Calculated properties

Within r2SCAN+D3(BJ)-ATM, Li$_2$CdI$_4$ (P$\bar{4}$2m, No. 111) ((001)-plane biaxial strain: +1.2%) is found to have a total energy per atom referenced to zero strain of 0.347 meV/atom and an average in-plane stress (tensile positive) of 0.126 GPa. Within r²SCAN, Cu$_2$ZnSnS$_4$ (I$\bar{4}$, No. 82) (uniaxial strain ε = +1% along [001]) is found to have a total energy per atom referenced to zero strain of 0.334 meV/atom and a uniaxial stress (tension positive) of 0.548 GPa. Within r²SCAN, ordered Cd$_{0.25}$Zn$_{0.75}$Se$_{0.5}$Te$_{0.5}$ (R3m, No. 160) (uniaxial strain ε = +2.25% along [11$\bar{2}$0]) is found to have a total energy per atom referenced to zero strain of 2.474 meV/atom and a uniaxial stress (tension positive) of 1.280 GPa. Within rigid-ion Morse (force field), Li$_2$O (P4$_2$/mnm, No. 136) ((110)-plane biaxial strain: -3.6%, cell clamped out of plane) is found to have a total energy per atom referenced to zero strain of 26.81 meV/atom and an average in-plane stress (tensile positive) of -13.48 GPa.